DFT results

Compound, Method, Remark, Minimum energy thermochemically required for the reaction at 0 K [eV]
gas-phase ion-pair formation e⁻ + TiCl4(PMe3) → TiCl4⁻ + PMe3⁺ + e⁻, B2GP-PLYP-D3(BJ)//ωB97X-D3(BJ), not checked against measurements, 6.00